formula, system, theory, remark, log10 of the prefactor of the forward reaction in s⁻¹ (250 °C), log10 of the rate constant of the forward reaction in s⁻¹ (250 °C)
hydroxyl-covered (-111) face of monoclinic-phase HfO2 with 2.3 singly coordinated and 2.3 bridging OH species per nm², "reaction C4H9S* → C4H8 + S* + H* at a full inhibitor layer of butanethiol (bound by BuSH + OH* → C4H9S* + H2O; 3.8 per nm²), simulation cell cross-section 1.31 nm²", transition-state theory on r2SCAN+rVV10, this method missed its lab check on layers' densities and losses; with estimated vibrations, 13.2, -12.2
bare C54-TiSi2(001) slab, "reaction C2H5O* → C2H5* + O* at a full inhibitor layer of ethanol (bound by EtOH → C2H5O* + H*; 5.1 per nm²), simulation cell cross-section 1.57 nm²", transition-state theory on r2SCAN+rVV10, this method missed its lab check on layers' densities and losses; a lower path may exist; other bonds change too; the slab has a lower form; with estimated vibrations, 13.7, -1.9
clean molybdenum (110) surface, "reaction C2H5O* → C2H4O + H* at a full inhibitor layer of ethanol (bound by EtOH → C2H5O* + ½ H2; 5.9 per nm²), simulation cell cross-section 1.54 nm²", transition-state theory on r2SCAN+rVV10, this method missed its lab check on layers' densities and losses; the initial surface has a lower form; with estimated vibrations, 13.2, 9.1
clean cobalt (0001) surface, "reaction C2H5O* → C2H5* + O* at a full inhibitor layer of ethanol (bound by EtOH → C2H5O* + ½ H2; 5.4 per nm²), simulation cell cross-section 1.47 nm²", transition-state theory on r2SCAN+rVV10, this method missed its lab check on layers' densities and losses; with estimated vibrations, 13.1, 0.0
"amorphous WO3 surface bearing 4.1 OH groups per square nanometer, a model of the native oxide on W metal", "reaction C4H10O3P* + H* → C4H10 + HO3P* at a full inhibitor layer of butylphosphonic acid (bound by BuPO3H2 + OH* → PC4H10O3* + H2O; 1.4 per nm²), simulation cell cross-section 1.46 nm²", transition-state theory on r2SCAN+rVV10, this method missed its lab check on layers' densities and losses; a lower path may exist; one patch of a glass that a learned potential made; with estimated vibrations, 12.9, -13.4
TiN(100) (clean surface), "reaction C2H5O* → C2H4O + H* at a full inhibitor layer of ethanol (bound by EtOH → C2H5O* + ½ H2; 6.7 per nm²), simulation cell cross-section 1.78 nm²", transition-state theory on r2SCAN+rVV10, "this method missed its lab check on layers' densities and losses; a structure isn't fully relaxed; an approximate top, which may be no true saddle; the reference surface relaxed to a lower form; the saddle may be that of another motion; with estimated vibrations", 13.5, -13.9
clean platinum (111) surface, "reaction C2H3O2* → C2H2O + HO* at a full inhibitor layer of acetic acid (bound by AcOH → C2H3O2* + ½ H2; 7.2 per nm²), simulation cell cross-section 1.67 nm²", transition-state theory on r2SCAN+rVV10, this method missed its lab check on layers' densities and losses; a higher saddle may lie on the way; the saddle may be that of another motion; with estimated vibrations, 13.4, -20.4